First-principles data

Q: What does ωB97M-V/SMD//B3LYP-D4 give for the aqueous cleavage of the Si-N bond of SiF3-N(CH3)2 (a cluster model of SiCN) by OH⁻ (3 further explicit waters, etchant at 1 mol/L, associative path) (remark: this method missed its lab check; no saddle was found, so a constrained structure stands in for it)?
A: The electronic energy of the fourth saddle point (Si–N dissociation step) relative to the separated-reactant asymptote is -130.3 kJ/mol.